DFT results

| Compound | Space group | Method | Result | experiment |
|---|---|---|---|---|
| Na23Ba6Ag | Fm-3m | r²SCAN | density 1.88 g/cm³; energy above competing phases -7 meV/atom; cohesive energy 1.36 eV/atom; states at Fermi level 0.52 per eV per atom | - |
| PrNiZn | P-62m | r²SCAN | density 7.62 g/cm³; energy above competing phases 10 meV/atom; states at Fermi level 0.66 per eV per atom | - |
| chalcopyrite zinc tin arsenide | I-42d | r²SCAN+rVV10 | density 5.55 g/cm³; energy above competing phases -98 meV/atom; cohesive energy 3.07 eV/atom | density = 5.53 g/cm³ (chalcopyrite, pycnometric) |
| Tl3PbBi | C2/m | r²SCAN+rVV10 | density 11.24 g/cm³; energy above competing phases 22 meV/atom; cohesive energy 2.55 eV/atom; states at Fermi level 0.43 per eV per atom | - |